Computed values

CaCO3 in Pnma | PBE | calculated VBM–CBM gap 4.71 eV